{"compound": "Ca₂Pd₃", "system": "(110)-oriented slab, around 9 Å in thickness", "method": "optPBE-vdW", "density of states within about 0.2 eV of the Fermi level [states/eV per atom]": 0.450}
{"compound": "BaBi₂Mn₂(101) surface", "space_group": "I4/mmm, no. 139", "system": "8.6 Å thick", "method": "HSEsol", "remark": "not the ground state", "density of states within about 0.2 eV of the Fermi level [states/eV per atom]": 0.212, "spin polarisation near the Fermi level [%]": -16.37, "largest spin moment on one atom [μB]": 4.452}
{"compound": "Hf3RhPd2Al3", "system": "(10-10) film, about 12 Å thick (on the ordered crystal's own axes)", "method": "r²SCAN", "density of states within about 0.2 eV of the Fermi level [states/eV per atom]": 0.672}
{"compound": "hafnium lead carbide MAX phase", "method": "EV93", "density of states within about 0.2 eV of the Fermi level [states/eV per atom]": 0.372}
{"compound": "Pd₂Sc₃(100) surface", "space_group": "P4/mbm, no. 127", "system": "10.9 Å thick", "method": "HSE12", "density of states within about 0.2 eV of the Fermi level [states/eV per atom]": 0.480}
{"compound": "Al₂Co₃Ti₅(101) surface", "space_group": "P4/mmm, no. 123", "system": "11.3 Å thick", "method": "BEEF-vdW", "density of states within about 0.2 eV of the Fermi level [states/eV per atom]": 1.021, "spin polarisation near the Fermi level [%]": 15.54, "largest spin moment on one atom [μB]": 1.062}
{"compound": "BaNi2Ge", "space_group": "P63/mmc", "system": "(10-10) surface, 3.6 Å film", "method": "r²SCAN", "remark": "doubtful", "density of states within about 0.2 eV of the Fermi level [states/eV per atom]": 1.078}
{"compound": "rutile-type PdF2", "space_group": "P42/mnm", "system": "(001) surface, 6.9 Å film", "method": "r²SCAN", "density of states within about 0.2 eV of the Fermi level [states/eV per atom]": 0.781}
{"compound": "LiO₃ (lithium ozonide)", "space_group": "Imm2, no. 44", "system": "(100) surface, 8.2 Å thick", "method": "MS1", "density of states within about 0.2 eV of the Fermi level [states/eV per atom]": 0.409}
{"compound": "Au₃Zr(100) surface", "space_group": "Pmmn, no. 59", "system": "4.8 Å thick", "method": "r2SCAN+SOC", "remark": "doubtful", "density of states within about 0.2 eV of the Fermi level [states/eV per atom]": 0.616}
{"compound": "TiNi2Ga", "space_group": "P4/mmm", "method": "HSE12+SOC", "density of states within about 0.2 eV of the Fermi level [states/eV per atom]": 0.414, "mean Fermi velocity [10⁵ m/s]": 4.099}
{"compound": "InZnZr₂(100) surface", "space_group": "I4/mmm, no. 139", "system": "6.5 Å thick", "method": "GGA-PBEsol", "density of states within about 0.2 eV of the Fermi level [states/eV per atom]": 1.116}
{"compound": "SSb₂Sc₃(101̄0) surface", "space_group": "P3̄m1, no. 164", "system": "13.6 Å thick", "method": "HSE", "density of states within about 0.2 eV of the Fermi level [states/eV per atom]": 0.294}
{"compound": "GeIrTi(010) surface", "space_group": "Pnma, no. 62", "system": "3.9 Å thick", "method": "GGA-PBEsol", "density of states within about 0.2 eV of the Fermi level [states/eV per atom]": 0.826}
{"compound": "AlB7N4P4", "space_group": "Cm", "system": "sheet, 1 layer", "method": "r2SCAN+D4", "density of states within about 0.2 eV of the Fermi level [states/eV per atom]": 0.048}
{"compound": "CuPt₂(100) surface", "space_group": "Cmcm, no. 63", "system": "7.5 Å thick", "method": "GGA-PBEsol", "density of states within about 0.2 eV of the Fermi level [states/eV per atom]": 1.196}
{"compound": "FS₂SnSr", "space_group": "P4/nmm, no. 129", "method": "r²SCAN", "density of states within about 0.2 eV of the Fermi level [states/eV per atom]": 0.173}
{"compound": "In₃Ir₂Mg₃Pd(101̄0) surface", "space_group": "P6̄2m, no. 189", "system": "19.9 Å thick", "method": "GGA-PBEsol", "density of states within about 0.2 eV of the Fermi level [states/eV per atom]": 0.413}
{"compound": "AuCuHfIn(110) surface", "space_group": "F4̄3m, no. 216", "system": "6.9 Å thick", "method": "optB88-vdW", "density of states within about 0.2 eV of the Fermi level [states/eV per atom]": 0.733}
{"compound": "Ag₅Al₂(110) surface", "space_group": "I4/mmm, no. 139", "system": "6.5 Å thick", "method": "LDA", "remark": "doubtful", "density of states within about 0.2 eV of the Fermi level [states/eV per atom]": 0.273}
{"compound": "SrAu2In", "space_group": "P63/mmc", "method": "r2SCAN+SOC", "density of states within about 0.2 eV of the Fermi level [states/eV per atom]": 0.429}
{"compound": "Al₂B₆Mg", "space_group": "P6/mmm, no. 191", "method": "WC", "density of states within about 0.2 eV of the Fermi level [states/eV per atom]": 0.092}
{"compound": "Nb₄Ru₅Zn(110) surface", "space_group": "P4/mmm, no. 123", "system": "8.9 Å thick", "method": "vdW-DF2", "remark": "doubtful", "density of states within about 0.2 eV of the Fermi level [states/eV per atom]": 0.679}
{"compound": "Cu₂MoTi₃(110) surface", "space_group": "P4/mmm, no. 123", "system": "6.7 Å thick", "method": "r²SCAN", "density of states within about 0.2 eV of the Fermi level [states/eV per atom]": 1.221}